First-principles data

formula, system, functional, remark, result
"Mo(CO)6 adsorbate on a dried a-SiO2 slab with strained, exposed Si and 1.4 free OH groups/nm²", "coverage 0.69 per nm², intact", RPBE-D3//r2SCAN+rVV10, "the same calculation in r2SCAN+rVV10 missed its lab check; one small patch, and a learned potential made the glass; the surface is metastable, as it has a lower form", adsorption energy E_ads (negative = exothermic) -0.57 eV
"ZrCp2Cl2 adsorbed on hydroxylated α-Al2O3(0001), with 15.3 bridging OH per nm²", "coverage 0.73 per nm², intact", HSE06-D3//r2SCAN+rVV10, not checked against measurements, adsorption energy E_ads (negative = exothermic) -1.19 eV
"HCl on the chlorinated monoclinic HfO2 (-111) surface (Cl: 2.3 terminal, 6.9 bridging per nm²)", "coverage 0.76 per nm², intact", ωB97M-V//r2SCAN+rVV10, not checked against measurements, adsorption energy E_ads (negative = exothermic) -0.28 eV
SiMe3(NMe2) adsorbed on amorphous Si3N4 with 4.3 NH2 and 4.3 NH per nm², "coverage 0.86 per nm², intact", RPA+rSE@PBEsol//r2SCAN+rVV10, "not checked against measurements; one small patch, and a learned potential made the glass; the surface is metastable, as it has a lower form", adsorption energy E_ads (negative = exothermic) -0.64 eV
NH3 on C2H5-precovered Ru(10-15) (5.9 C2H5/nm²), 1.35 nm² cell, RPBE//rev-vdW-DF2, the same calculation in rev-vdW-DF2 missed its lab check on clean surfaces; the layer has a lower arrangement that the search missed; the search may have missed a lower arrangement of the layer, E_ads (negative if bound) 0.16 eV; change in adsorption energy relative to the clean surface (positive = weaker binding) 1.01 eV
"RuCp2 adsorbed on Si(100)-(2×1), with one F on each dimer atom", "coverage 0.85 per nm², intact", rev-vdW-DF2//r2SCAN+rVV10, "not checked against measurements; the gap nearly closes, so it's sensitive to the cell and method", adsorption energy E_ads (negative = exothermic) -0.35 eV
SiMeCl3 adsorbed on bare Ir(111), "coverage 0.98 per nm², intact", vdW-DF2, "the same calculation in r2SCAN+rVV10 missed its lab check; at best metastable, as a reacted form is lower in r2SCAN+rVV10", adsorption energy E_ads (negative = exothermic) -0.44 eV
HfCp2Cl2 adsorbed on bare Mo(110), "coverage 0.89 per nm², intact", vdW-DF2, "the same calculation in r2SCAN+rVV10 missed its lab check; at best metastable, as a reacted form is lower in r2SCAN+rVV10", adsorption energy E_ads (negative = exothermic) -0.98 eV
MeSH adsorbed on bare W(110), "coverage 0.88 per nm², intact", vdW-DF2, "the same calculation in r2SCAN+rVV10 missed its lab check; at best metastable, as a reacted form is lower in r2SCAN+rVV10", adsorption energy E_ads (negative = exothermic) -0.93 eV
RuO4 adsorbed at the bare (-111) face of monoclinic ZrO2, "coverage 0.75 per nm², intact", RPBE-D3//r2SCAN+rVV10, not checked against measurements, adsorption energy E_ads (negative = exothermic) -0.70 eV
HN(CH3)2 adsorbed on Si-terminated ZrSi2(021) (axes c < a < b), -, RPBE//rev-vdW-DF2, the same calculation in rev-vdW-DF2 missed its lab check, "E_ads (negative if bound) -0.18 eV; formation energy referenced to gas-phase CH4, NH3 and H2 2.01 eV"
"SiH3(NiPr2) adsorbed on 4H-SiC(0001), with one OH on each top Si atom", "coverage 1.02 per nm², intact", HSE06-D3//r2SCAN+rVV10, not checked against measurements; an idealized termination, adsorption energy E_ads (negative = exothermic) -0.53 eV
vtms adsorbed on Cu(111), "vtms: vinyltrimethylsilane, SiC5H12", optB88-vdW//rev-vdW-DF2, the same calculation in rev-vdW-DF2 missed its lab check, "E_ads (negative if bound) -0.66 eV; formation energy referenced to gas-phase CH4, SiH4 and H2 2.42 eV"
"aniline adsorbed on hydroxylated hexagonal La2O3(0001), with 10.0 OH per nm²", "coverage 0.83 per nm², intact", rev-vdW-DF2//r2SCAN+rVV10, "not checked against measurements; one of several forms of this termination; the surface is metastable, as it has a lower form; a bond of the surface opens", adsorption energy E_ads (negative = exothermic) -0.92 eV
atomic N adsorbed on a free monolayer of MoS2, coverage 0.72 per nm², rev-vdW-DF2//r2SCAN+rVV10, not checked against measurements, adsorption energy E_ads (negative = exothermic) -1.46 eV; binding energy relative to ½ N2 (negative = more stable than ½ N2) 3.70 eV